How well do first-principles methods describe Magnéli phase Ti5O9?

Density
- calculated, r²SCAN+U: 4.25 g/cm³
- calculated, hybrid DFT (HSE06): 4.3 g/cm³
- calculated, r²SCANh: 4.32 g/cm³
- calculated, DFT (r2SCAN): 4.31 g/cm³
- expt.: 4.31 g/cm³ (triclinic, X-ray density)